Computed values

Calculations on In2O3 (Ia-3) with Nb on 1.56% of the In sites (4.8×10²⁰ cm⁻³) (periodic array of neutral dopants, site beside 6 O, at the undoped r2SCAN lattice, site symmetry 2, no spin-orbit coupling) with LAK on r²SCAN geometries (remark: not checked against measurements) yield a band centre of the second-lowest Nb d impurity band in the conduction band above the VBM of 4.31 eV, a lower band edge of the next-to-lowest Nb d level inside the conduction band, above E_V of 4.11 eV, an E_top(second-lowest Nb d level, in CB) − E_VBM of 4.42 eV, a filling of the second-lowest niobium d level in the conduction band of 0.0 % and a share on Nb of the second-lowest Nb d level in the conduction band of 50 %.
With r²SCAN+rVV10//rev-vdW-DF2, we obtain for the dissociation of adsorbed CH3C(CH2)CH3 into adsorbed CH3C(CH)CH3 and H on the Al/Ru-terminated RuAl(110) surface (remark: the same calculation in rev-vdW-DF2 missed its lab check; the slab's lower magnetic state isn't used) a transition-state energy relative to the adsorbed reactant of 0.30 eV and a transition-state energy referenced to the vapour-phase reactant of -1.16 eV.
With LAK on r²SCAN geometries, we obtain for Te-doped SnO2 (P42/mnm, 4.17% of Sn sites substituted, 1.1×10²¹ cm⁻³) (neutral dopants arranged periodically, fixed undoped r2SCAN cell, without spin-orbit interaction) (remark: not checked against measurements) a centroid of the Te p resonance in the conduction band relative to E_VBM of 5.42 eV, a bottom of the Te p level in the conduction band (above the valence band edge) of 5.15 eV, a top of the Te-p-derived conduction-band states above the valence band maximum of 5.52 eV, an occupation of the Te p level in the conduction band of 0.0 % and a share on Te of the Te p level in the conduction band of 41 %.
With DFT-r2SCAN, we obtain for S on Zn's site at the S core of the 30° Shockley partial in cubic ZnS [F-43m] (Burgers vector 1/6⟨112⟩, line along ⟨110⟩, glide plane (111), core structure: glide set, unreconstructed, one defect per 15.2 Å of line) a distance between sulfur and its closest atom in the bulk, charge 0 of 2.34 Å, a Löwdin atomic charge on S in the bulk (q = 0) of 0.07 e and a defect-induced volume change upon relaxation in the bulk, charge 0 of 9.3 Å3.
With ωB97M-V//ωB97X-D3(BJ), we obtain for the gas-phase silylation MoHCp(CO)3 + SiH4 → MoH(SiH3)(CO)3 + CpH a ratio of the Eckart tunneling-corrected to the uncorrected rate constant for the highest TS at 100 °C of 1, a ratio of the Eckart tunneling-corrected to the uncorrected rate constant for the highest TS at 200 °C of 1, a ratio of the Eckart tunneling-corrected to the uncorrected rate constant for the highest TS at 300 °C of 1 and a ratio of the Eckart tunneling-corrected to the uncorrected rate constant for the highest TS at 400 °C of 1.
With ωB97M-V//ωB97X-D3(BJ), we obtain for gaseous NbF5(NCMe) (name: (acetonitrile)pentafluoroniobium) (remark: not checked against measurements; the ion may have a lower form) an adiabatic electron affinity (optimised anion fragmented but still loosely held together) of 1.61 eV.
With r²SCAN on HSE06 geometries, we obtain for a substitutional Ta impurity at the Al site in AlN (charge 0, spin 1, about C3v symmetry, nucleus: Al with 4 N at 1.89 to 1.97 Å, 4.62 Å from the atom with the most spin) (remark: the isotropic part lacks core polarization) an isotropic hyperfine parameter a for ²⁷Al of -1.02 MHz and an axial part b of the aluminum-27 hyperfine interaction (A∥ = A_iso + 2b) of 0.01 MHz.
With DFT-r2SCAN, we obtain for an In atom (bonded to 6 O; 3.16 Å from the defect) at interstitial H (charge +1; as a hydroxyl; nearest metals Ga at 2.4 Å, In at 2.6 Å, Ga at 2.6 Å, In at 2.9 Å and In at 2.9 Å) in amorphous mixed oxide of indium, gallium and zinc in the atomic proportions 3:1:1 (remark: such values missed their lab check, which had only other elements; a learned potential made the glass) a ¹¹⁵In nuclear quadrupole coupling constant (C_Q) of 162 MHz and an EFG tensor asymmetry of 0.84.